PET-MAD-S 1.6 (machine-learned potential) predicts that Ga6AsSb5 in C222 has a θD from elastic constants of 260.7 K.
HISS+SOC gives hexagonal sodium niobium telluride NaNbTe2 in P-6m2 a θD from elastic constants of 240.7 K.
PBEsol gives tetragonal Pd2AuAl intermetallic in P4/mmm a θD from elastic constants of 284.1 K.
PBEsol gives orthorhombic Ta5WCo6 intermetallic in Immm a θD from elastic constants of 289.9 K.
MACE-MPA-0 (machine-learned potential) gives tetragonal Pd7Co intermetallic in I4/mmm (remark: not the ground state) a θD from elastic constants of 312.0 K.
r2SCAN predicts that tetragonal potassium indium hydride K2InH5 in P4/mmm has a θD from elastic constants of 273.6 K.
PBEsol predicts that monoclinic potassium lithium hafnium sulfide K2Li2HfS4 in C2/m has a θD from elastic constants of 320.2 K.
PBEsol predicts that monoclinic NbIr2 intermetallic in C2/m (constrained to the CrIr2 lattice) has a θD from elastic constants of 454.3 K.
PBEsol predicts that BaZnHgGa2 in Imm2 has a θD from elastic constants of 221.3 K.
PBEsol gives orthorhombic La3CP in Cmcm a θD from elastic constants of 268.3 K.
PET-OMAD-S+D3(BJ) (machine-learned potential) predicts that rhombohedral BiKSSe in R3m (R3m-ordered, unlike-pair fraction 50%) has a θD from elastic constants of 230.9 K.
LDA predicts that MgLi2SiS4 in I-42m has a θD from elastic constants of 367.7 K.
r2SCAN gives LuWO4 in Cmmm a θD from elastic constants of 431.1 K.
r2SCAN gives rhombohedral Ac2SeH4 in R-3m a θD from elastic constants of 298.2 K.
r2SCAN gives orthorhombic Nb3Ta2W3 intermetallic in Immm a θD from elastic constants of 277.9 K.
optPBE-vdW gives trigonal cadmium magnesium zinc sulfide CdMg2ZnS4 in P3m1 a θD from elastic constants of 296.2 K.
r2SCAN predicts that monoclinic Ta5Cr2 intermetallic in C2/m (constrained to the Ta5Mo2 lattice) has a θD from elastic constants of 257.6 K.
PBEsol gives orthorhombic VGe2 (vanadium digermanide) in Pnma a θD from elastic constants of 480.7 K.
r2SCAN predicts that hexagonal cesium strontium antimonide CsSrSb in P63/mmc has a θD from elastic constants of 183.6 K.
PBEsol predicts that wurtzite magnesium telluride has a θD from elastic constants of 178.7 K.
rigid-ion Morse (force field) gives triclinic strontium magnesium titanium oxide SrMg2Ti2O7 in P1 a θD from elastic constants of 625.9 K.
PET-OMAD-S (machine-learned potential) predicts that orthorhombic Cu3In2 intermetallic in Cmce has a θD from elastic constants of 243.8 K.
PBEsol gives tetragonal nickel silver antimonide Ni2AgSb in P4/mmm a θD from elastic constants of 260.8 K.
PBEsol predicts that orthorhombic nickel aluminum germanide Ni6Al5Ge in Cmmm has a θD from elastic constants of 477.0 K.
PBEsol predicts that tetragonal Zr2WAu intermetallic in P4/mmm has a θD from elastic constants of 250.8 K.
HSE06 gives Rb2SiSb2 in Ibam a θD from elastic constants of 144.0 K.
r2SCAN predicts that Ga4C2SSe in I-4 has a θD from elastic constants of 466.9 K.
r2SCAN predicts that orthorhombic ScSi (scandium monosilicide) in Pnma has a θD from elastic constants of 609.5 K.
SevenNet-0 (machine-learned potential) predicts that orthorhombic Hf2Si (dihafnium silicide) in Pnma has a θD from elastic constants of 229.1 K.
MACE-MPA-0 (machine-learned potential) gives orthorhombic ErZrCo2 intermetallic in Amm2 a θD from elastic constants of 239.4 K.
PBEsol predicts that tetragonal Al5P2AsSb2 in I-4m2 has a θD from elastic constants of 364.6 K.
r2SCAN gives monoclinic In2Li2SiS6 in Cc a θD from elastic constants of 287.1 K.